First-principles data

h-TiAl₂, -0.75% equibiaxial strain in (001)
functional: PBE
near-Fermi-level density of states (DOS, window half-width ≈ 0.2 eV): 0.421 states/eV per atom
E_strained − E_unstrained: 1.227 meV atom⁻¹
mean biaxial stress (tension positive): -1.675 GPa

LiNbO3-type manganese metastannate
functional: LDA
remark: doubtful
near-Fermi-level density of states (DOS, window half-width ≈ 0.2 eV): 0.104 states/eV per atom